Q: What does HSE06 give for an O dangling bond (backed by one Si) with Cl in place of the O near the interface of SiO2 on Si0.75Ge0.25(110) strained to Si (5.8 Å into the amorphous SiO2 from interface 1) (remark: one site in one model; not checked against measurements)?
A: The E_pass with Cl₂ and O₂ molecules, EF at midgap of Si₀.₇₅Ge₀.₂₅, negative means exothermic is -0.21 eV.

Task: estimate the r2SCAN+rVV10 result for an O dangling bond (backed by one Si) with Cl in place of the O near the interface of amorphous SiO₂ on monolayer MoS₂ (0.5 Å into the amorphous SiO2 from interface 1) (remark: one site in one model; not checked against measurements).
Answer: passivation reaction energy (negative if exothermic) exchanging atoms with Cl2 molecules and O2 molecules (Fermi level at mid-gap of monolayer MoS2) -0.64 eV